DFT results

A chlorine interstitial in alpha-CaF2 was studied in G0W0@r2SCAN + r2SCAN relaxation energies (remark: a lower state may be missing; the host's gap may be too narrow; not converged with the cell's size; not checked against measurements), where its (+/−) CTL above the VBM equals 3.68 eV. The reaction N-H* + Zr(NMe2)4 → N-Zr(NMe2)3* + HNMe2 (first ligand exchange) on β-Si3N4(0001) with 6.0 NH2 and 6.0 NH per nm² (1.50 nm² cell) was studied in HSE06-D3(BJ)//r2SCAN+rVV10 (remark: r2SCAN+rVV10 missed its lab check on barriers), where its ΔE‡ (from the adsorbed state) equals 0.70 eV, its transition-state energy relative to the separated reactants equals -0.27 eV, its reverse activation energy from the adsorbed products equals 0.55 eV and its overall barrier height, largest energy difference between any state and a later, higher one, counting desorption equals 0.70 eV.